Calculated properties

Compound  System  Method  Remark  Result
single-silanol α-cristobalite SiO₂(101) (4.9 nm⁻²) dosed with 2.5 nm⁻² HF  one impact of a neutral 50 eV Ar atom, 0 K slab, normal-incidence trajectory whose line lies 1.30 Å from O 1.1 Å under the top and 0.26 Å from Si 2.1 Å under the top  RPBE on r2SCAN geometries  not checked against measurements; a longer run might end differently; one trajectory, not a mean  total-energy difference, final state (relaxed slab, departed species at rest) minus initial state (undisturbed slab, free projectile) 4.19 eV
hydroxylated monoclinic HfO2(001), with 7.6 bridging OH per nm²  band of the O-H stretch of hydrogen-bonded OH bonded to two Hf (the 2nd highest in wavenumber of 3 such; one mode per cell) at the reacting site before the step O-H* + (O)2HfCl2* → (O)3HfCl* + HCl (earlier: HfCl4 binds at O-H and loses Cl as HCl, then the grafted group loses Cl as HCl to another O-H; one surface proton had also moved), 1.1 nm² cell  rev-vdW-DF2  -  avg. bond length (stretching bonds) 1.001 Å